DFT results

Task: estimate the r2SCAN result for low-density amorphous InGaZnO₄ (5.24 g/cm³) with one O atom replaced by Cl (charge -1, as a chloride ion, with two electrons trapped near it, with Cl bonded to Zn at 2.53 Å, In at 2.80 Å) (remark: a learned potential made the glass; the ion has left its site, so it's more like an interstitial near a neutral vacancy).
Answer: largest harmonic vibrational wavenumber with only the defect atoms free to move 204 1/cm and Bader charge of that Cl -0.71 e